Formula	Symmetry	Case	Theory	Remark	Result
amorphous indium gallium zinc oxide with an atomic ratio of In:Ga:Zn = 2:1:2	-	Ga atom (bonded to 4 O; to 5 O without the defect; 2.86 Å from the defect) at interstitial H (charge +1; as a hydroxyl; nearest metals Zn at 2.3 Å, Ga at 2.5 Å, Zn at 2.5 Å, In at 2.7 Å and Ga at 2.9 Å)	r2SCAN meta-GGA	such values missed their lab check; a learned potential made the glass; the sign means little, as η is near 1	quadrupole coupling C_Q of ⁷¹Ga 14.7 MHz; field-gradient asymmetry η 0.98
amorphous indium gallium zinc oxide with an atomic ratio of In:Ga:Zn = 5:1:3	-	nearest metal to an H on metal at an O vacancy holding one H (charge +1)	r2SCAN meta-GGA	such values missed their lab check; a learned potential made the glass	size of the quadrupole coupling C_Q of ⁷¹Ga (mean over 5 sites where that is Ga) 16.5 MHz; size of the quadrupole coupling C_Q of ⁷¹Ga (lowest of 5 sites where that is Ga) 6.6 MHz; size of the quadrupole coupling C_Q of ⁷¹Ga (highest of 5 sites where that is Ga) 21.9 MHz; scatter (1σ) of the size of the quadrupole coupling C_Q of ⁷¹Ga (over 5 sites where that is Ga) 6.2 MHz
bond scission of adsorbed RhH(CO)4 that gives Rh(CO)4* and H* on rhodium (111)	-	-	harmonic transition-state theory on rev-vdW-DF2	this method missed its lab check on barriers; a bond is so stretched that an adsorbate may be little more than its pieces; it probably has a faster way to split	log10 of the forward rate constant in s⁻¹ (200 °C) 12.8; log10 of the forward rate constant in s⁻¹ (300 °C) 12.8; log10 of the forward rate constant in s⁻¹ (400 °C) 12.9
Sn3 cluster adsorbed on clean ZrN(100)	-	before reaction with the surface	r2SCAN+rVV10	this method missed its lab check	energy of the heaped or upright form less the flat-lying form 0.56 eV
tetragonal BaTiO3(001) thin film (space group P4mm) with platinum (001) top and bottom electrodes shorted together	-	N = 17 cation planes, TiO2-terminated, fcc Pt with the film's in-plane lattice constant, sharp-interface single-domain model, Nb on all terminal cation sites of the top interface, P oriented from the bottom interface toward the top	TASK on r2SCAN+rVV10 geometries	not checked against measurements; carriers spilled into the film in r2SCAN+rVV10, so barriers and fields reflect a pinned band edge, not the interface in the reference capacitor	shift of the top interface's electron barrier from the stoichiometric interface's 1.19 eV
InAlP2 (P-4m2) with Sn on 3.12% of the Al sites (3.4×10²⁰ cm⁻³)	-	ordered alloy, periodic array of neutral dopants, at the undoped r2SCAN lattice, no spin-orbit coupling	r2SCAN meta-GGA	not checked against measurements; its carriers are neither clearly free nor bound	calculated mean energy of the majority-spin Sn s level in the gap (above the valence band edge) 1.83 eV; calculated bottom of the majority-spin Sn s level in the gap (above the valence band edge) 1.60 eV; calculated top of the majority-spin Sn s level in the gap (above the valence band edge) 1.90 eV; filling of the majority-spin Sn s level in the gap 86 %; share on Sn of the majority-spin Sn s level in the gap 29 %
hexagonal GaN	-	Rh interstitial, charge +1, spin 1, about C3v symmetry, nucleus: N with 4 Ga at 1.94 to 1.95 Å, 5.52 Å from the atom with the most spin, mean of 3 alike	r2SCAN on HSE06 geometries	-	quadrupole coupling eQVzz/h of ¹⁴N 0.05 MHz; net spin on the atom (in its Voronoi cell) 0.008 electrons
V_Si decorated with H near the a-SiO2/a-InGaZnO4 interface	-	within non-crystalline SiO2, 1.8 Å from interface no. 1	HISS	one site in one model; the defect moves or rebonds away from this site; includes a wider rearrangement of the stack; an unsure charge correction; the passivant doesn't stay bonded at the defect; not checked against measurements	binding energy (positive if bound) relative to a free H atom (charge -3 before and after) 5.87 eV
a free-standing (-111) film of 6 cation layers cut from monoclinic (P21/c) Hf0.5Zr0.5O2	-	Hf and Zr in alternate planes, bare, doped with 1 Y for Hf and 1 interstitial H per 44 Å² cell, dopants in the second cation layer	one-shot HSE06 on r2SCAN+rVV10 orbitals and geometries	the same calculation in r2SCAN+rVV10 missed its lab check	segregation energy from the film's middle (negative if favorable) 0.023 eV per Y
clean wurtzite ZnO(10-10)	-	surface Zn atom (bonded to 3 O, and to O of the adsorbate; level with the adsorbate-free surface's top heavy atom) beside intact adsorbed MeOH, surface coverage 0.75 nm⁻²	HSE06 ΔSCF on r2SCAN+rVV10 geometries	its calibration, in a metal, may not carry over	core-level Zn 2p3/2 binding energy (from the vacuum level of the adsorbate-free surface, calibrated to one measured line) 1026.36 eV
wurtzite AlN	-	Li replacing Al adjacent to Ti replacing Al, charge -2, spin 1/2, about Cs symmetry, nucleus: Al with 4 N at 1.83 to 1.90 Å, 2.95 Å from the atom with the most spin, mean of 2 alike	DD-PBE0 on HSE06 geometries	-	quadrupole coupling eQVzz/h of ²⁷Al -6.06 MHz; net spin on the atom (in its Voronoi cell) 0.005 electrons
reaction Ru(CH2CHCH2)2(cod)* → Ru(CH2CHCH2)(cod)* + CH2CHCH2* on Ru(0001) precovered with 7.5 CO per nm²	-	1.59 nm² cell, cod: 1,5-cyclooctadiene	RPBE//rev-vdW-DF2	the barrier may be too high, as the path starts above the reactants' lowest state; the saddle has no imaginary mode on a rigid slab; a lower path may have been missed; the saddle is mainly another motion than the bond's breaking; the reactant is unbound in this method, so this means little; the top lies below the separated reactants or products	activation barrier from the adsorbed reactant -0.01 eV
α-cristobalite SiO2(101) with 4.9 single silanols per nm²	-	reaction O-Sc(C5H5)2* + O3 → O-Sc(C5H5)(C5H5O3)* (oxidant's insertion; following O-H* + ScCp3 → O-Sc(C5H5)2* + CpH; the grafted Sc is bonded to one O and one OH of the surface), 1.63 nm² cell	transition-state theory on rev-vdW-DF2//r2SCAN+rVV10	not checked against measurements; one determinant describes ozone poorly	log10 of the rate constant of crossing the barrier in s⁻¹ (from the adsorbed state, 400 °C) 10.2
β-Si3N4(10-10) with 4.5 NH2 and 4.5 NH per nm²	-	etch step (*N)SiF3 + HF(g) → *NH + SiF4(g) (HF breaking the last Si-N back bond; once the site has reacted with 2 HF; the site also has a dative bond to *NH2), 1.32 nm² cell	r2SCAN+rVV10	-	length of the new N-H bond in the product 1.02 Å
diamond cubic Si	Fd-3m	Pt on Si's site next to interstitial C, net spin 1 μB at charge +1 and 0 μB at charge 0, in a metastable form at charge +1	HISS	the same atoms are lower as another defect; the spin is unsure; from an extrapolated curve; such barriers missed their lab check, and real ones can be far lower	classical capture barrier from the configuration-coordinate curves (hole capture at charge 0) 0.02 eV
transfer of an H atom from adsorbed Mo((CH3)3CN)2(N(CH3)2)2 to the Mo(321) surface, giving Mo(CH3C(CH2)(CH3)N)((CH3)3CN)(N(CH3)2)2* + H*, with 7.8 O atoms per nm² already adsorbed	-	surface cell area 1.67 nm²	RPBE//rev-vdW-DF2	the layer rearranges into a higher form than its reference, and a lower one may exist	energy of the transition state relative to the gas-phase reactant 2.44 eV; energy of the transition state less that on the clean surface, both relative to the gas 2.59 eV
ordered Hf0.5Zr0.5O2	Pc	Sc replacing Hf adjacent to a missing O atom, polar orthorhombic phase, Hf and Zr in alternate (001) planes, charge 0, spin 1/2, on the O site with 2 Hf and 1 Zr at a mean 2.11 Å, about C1 symmetry, nucleus: Hf with 6 O at 2.02 to 2.22 Å, 3.61 Å from the atom with the most spin	DD-PBE0 on HSE06 geometries	-	net spin on the atom (in its Voronoi cell) 0.153 electrons
Cl* on Si-terminated TaSi2(10-12) with I preadsorbed at a coverage of 6.5 nm⁻²	-	surface cell area 1.53 nm²	optB88-vdW//rev-vdW-DF2	the same calculation in rev-vdW-DF2 missed its lab check on clean surfaces; the surface itself rearranges; the search may have missed a lower arrangement of the layer	adsorption energy (negative if bound) -2.75 eV; change in adsorption energy from the clean surface (positive if weaker) 0.82 eV
alpha-Al2O3	R-3c	Mg on Al's site next to N on O's site, charge -1, spin 1/2, about C1 symmetry, nucleus: O with 4 Al at 1.85 to 1.98 Å, 2.63 Å from the atom with the most spin	r2SCAN on HSE06 geometries	-	quadrupole coupling eQVzz/h of ¹⁷O 2.26 MHz; net spin on the atom (in its Voronoi cell) 0.035 electrons
C2H5 adsorbed on the θ-phase CuAl2 (101) surface, Al/Cu-terminated	-	surface cell area 1.41 nm²	r2SCAN+rVV10//rev-vdW-DF2	not checked against measurements; the surface itself rearranges; at best metastable in rev-vdW-DF2; may be far too high, as forms that rebuild the surface were set aside	mean formation energy per adsorbate (9.2 per nm², against CH4(g) and H2(g)) 1.80 eV; mean formation energy per adsorbate (9.9 per nm², against CH4(g) and H2(g)) 1.99 eV
gas-phase dissociation CrCp(CO)2(NO)⁺ → CrCp(CO)(NO) + CO⁺	-	-	ωB97M-V//ωB97X-D3(BJ)	not checked against measurements; the double hybrid and the other functionals disagree; spin-contaminated	dissociation energy at 0 K 8.30 eV
SiC	F-43m	sulfur on the carbon sublattice at the C-core 30° Shockley partial dislocation, Burgers vector 1/6⟨112⟩, line along ⟨110⟩, glide plane (111), core structure: glide set, with its core atoms paired along the line, one defect per 12.3 Å of line	HSE06 on r2SCAN geometries	not checked against measurements	most stable charge state (at the core, Fermi level at mid-gap) 1 e; most stable charge state (in the bulk, Fermi level at mid-gap) 2 e; transition level above the bulk valence band (+2/+1, at the core) 0.90 eV; transition level above the bulk valence band (+1/0, at the core) 1.31 eV
TiN(001)–amorphous SiO2–TiN(001) junction with O added at an areal density of 1.7 nm⁻²	-	O atom (bonded to 2 Si at 1.61 to 1.66 Å with an angle of 134°; 2.6 Å from the defect's centre; 3.7 Å into the amorphous SiO2 from the electrode's outer plane) at an O vacancy (3.9 Å into the amorphous SiO2 from the electrode's outer plane) in a stack	r2SCAN ΔSCF	atoms' shifts narrowly missed their lab check; one small model of the interface	core-level O 1s binding-energy shift (relative to the same atom without the defect) -0.34 eV
amorphous InGaO_x (In/Ga = 2/1)	-	O atom (bonded to 3 In and 1 Ga; 3.65 Å from the defect) at interstitial H (charge +1; as a hydroxyl; nearest metals In at 2.5 Å, In at 2.7 Å, In at 2.7 Å, In at 2.8 Å and In at 2.9 Å)	HSE06 on r2SCAN geometries	such values missed their lab check; a learned potential made the glass; the sign means little, as η is near 1	quadrupole coupling C_Q of ¹⁷O 2.81 MHz
amorphous GaZnO_x (Ga/Zn = 1/1)	-	O atom (bonded to 1 Ga and 3 Zn; 2.57 Å from the defect) at an O vacancy (charge 0; the missing O was bonded to 2 Ga and 2 Zn; nearest metals Ga at 1.2 Å, Ga at 1.6 Å, Zn at 2.4 Å, Zn at 2.4 Å and Zn at 3.4 Å)	LAK on r2SCAN geometries	such values missed their lab check; a learned potential made the glass	quadrupole coupling C_Q of ¹⁷O -3.01 MHz
H2O2 oxidation of the Si–H bond of the Si model cluster SiH(SiH3)2–H in water	-	without additional explicit water molecules, one-step (concerted) oxidation, etchant at 1 M	ωB97M-V/SMD//B3LYP-D4	this method missed its lab check	gas-phase electronic part of the Gibbs energy barrier at 25 °C 170.0 kJ/mol; continuum solvation part of the Gibbs energy barrier at 25 °C -42.5 kJ/mol; zero-point part of the Gibbs energy barrier at 25 °C 2.3 kJ/mol; thermal enthalpy part of the Gibbs energy barrier at 25 °C 0.4 kJ/mol; entropic (-TΔS) part of the Gibbs energy barrier at 25 °C 38.4 kJ/mol
aqueous reaction Si(NH2)(OH)2-N(SiH3)2 + H2PO4⁻ (Si–N scission, SiN_x cluster model)	-	plus 3 explicit H2O, etchant conc. 1 M, proceeding associatively	B3LYP-D4/C-PCM	this method missed its lab check; probably overstates the barrier, as another protonated group would leave first; ωB97M-V's Si-N barriers are far below those from measured etch rates	Gibbs energy rise at 25 °C (between the two points that set ωB97M-V's barrier) 27.4 kJ/mol
free-standing (011) slab of polar orthorhombic (Pca21) ZrO2 with 8 cation layers	-	P ∥ c, 1×2 cell, 1 O²⁻ moved (P− face → P+ face) per 76 Å²	PBEsol on r2SCAN+rVV10 geometries	not checked against measurements; the bare film is only metastable	energy change from the bare film (per pair of charges put on the faces, negative if favorable) -1.120 eV
amorphous In-Zn oxide (In:Zn = 2:1)	-	In atom (bonded to 5 O; 2.79 Å from the defect) at an O vacancy (charge +2; the missing O was bonded to 3 In; nearest metals In at 2.3 Å, In at 2.7 Å, In at 2.8 Å, Zn at 2.9 Å and Zn at 3.0 Å)	r2SCAN meta-GGA	such values missed their lab check, which had only other elements; a learned potential made the glass; includes a lasting rearrangement of the glass	quadrupole coupling C_Q of ¹¹⁵In 221 MHz; field-gradient asymmetry η 0.88
layered hexagonal (held flat) GaN with Li on 16.7% of the cation sites and Nb on 16.7% of the cation sites	-	stress-free, one quasi-random Ga32Li8Nb8N48 cell	HSE06 on r2SCAN+rVV10 geometries	not checked against measurements	highest filled level relative to the wurtzite phase's (aligned at the anions) 0.13 eV; lowest empty level relative to the wurtzite phase's (aligned at the anions) -0.43 eV
gaseous GaCl2(OSiMe3)	-	name: dichloro(trimethylsiloxo)gallium	binary-encounter-Bethe (BEB) theory on G0W0 levels//ωB97X-D3(BJ)	not checked against measurements	electron energy at the peak of the ionization cross section 74 eV
NiSi	Pnma	substrate-free layer, 3 nm thick, parallel to the (010) plane, 18-atomic-layer slab, ordered N adsorption on the top side at 3.5 × 10¹⁴ atoms/cm², conduction along [100] at 300 K, site-projected within atomic spheres	r2SCAN meta-GGA	-	share of the ballistic conductance (layer 18 from the top, Ni/Si) 7.6 %